| Compound | Space group | experiment | Theory | Remark | Heat of formation [eV/atom] |
|---|---|---|---|---|---|
| SnAgMg | F-43m | - | r2SCAN-L | doubtful: it includes the strain energy of another functional's geometry | -0.10 |
| AuPdPt4 | P4/mmm | - | PBEsol | - | 0.01 |
| VMnSb2O8 | Cmmm | - | HSE06 | doubtful: it includes the strain energy of another functional's geometry | -1.77 |
| Ni2Pd8Fe | C2/m | - | HSE06 | doubtful: it includes the strain energy of another functional's geometry | -0.28 |
| UZrS2Se2 | Pmn21 | - | r²SCAN | - | -1.63 |
| NaLiReI6 | P312 | - | r2SCAN+rVV10 | not the ground state | -0.91 |
| GaCuBeSe3 | Cm | - | PBEsol | - | -0.55 |
| Tl3Au3Ba | Pmmn | - | r²SCAN | - | -0.38 |
| Mg6STe4Se | C2 | - | PBEsol | - | -0.97 |
| Al2Ca3O6 | I4/mmm | Al2Ca3O6 (Pa-3): formation enthalpy = -3587.8 kJ/mol (298.15 K) | WC | doubtful: it includes the strain energy of another functional's geometry | -3.14 |
| InNbTaC | P-6m2 | - | HSE06 | doubtful: it includes the strain energy of another functional's geometry | -0.55 |
| In2Hf | I41/amd | - | r2SCAN+SOC | doubtful: it includes the strain energy of another functional's geometry | -0.23 |
| Hg5CdS3Se3 | Cm | - | LDA | doubtful: it includes the strain energy of another functional's geometry | -0.34 |
| SrTeF6 | C2/m | - | SevenNet-0 (machine-learned potential) | - | -2.72 |
| Sn2InPt3La3 | Amm2 | - | PBEsol | - | -1.07 |
| Mo2C | P-31m | Mo2C (hexagonal, P63/mmc): formation enthalpy = -11 kcal/mol | optPBE-vdW | doubtful: it includes the strain energy of another functional's geometry | -0.16 |